Computed values

Formula; Symmetry; System; Method; Result
RhCu; Pmma; uniaxial strain ∥ [010]: +2.4%; revTPSS; "density of electronic states g(E) within roughly 0.2 eV on either side of the Fermi level 1.130 states/eV per atom; mean Fermi velocity ⟨vF⟩ 2.813 10⁵ m/s; degree of spin polarisation around EF -25.95 %; largest local spin magnetic moment μ_spin 0.780 μ_B"
ordered SnSe₀.₂₅Te₀.₇₅; P4/mmm; cell parameters taken from Ge₄SeTe₃; r²SCAN; density of electronic states g(E) within roughly 0.2 eV on either side of the Fermi level 0.139 states/eV per atom
InAgO; P4̄2m; -; GGA-PBE; atomic volume 21.1 Å³ per atom
TaRuRhCo; Pmmm; -; GGA-PBEsol; atomic volume 13.4 Å³ per atom
ordered Cu₂Sb₀.₅As₀.₅; P4mm; -; MS2; density of electronic states g(E) within roughly 0.2 eV on either side of the Fermi level 0.308 states/eV per atom
VCoSi; F4̄3m; (001)-plane biaxial strain: -2%; GW (G0W0 from PBEsol); calculated band gap 0.72 eV
ZrSiC₂; P6̄m2; -; LDA; "c33 216.5 GPa; c44 76.19 GPa"
AlSn; Pm3̄m; -; SevenNet-0 (machine-learned potential); E_f 0.15 eV per atom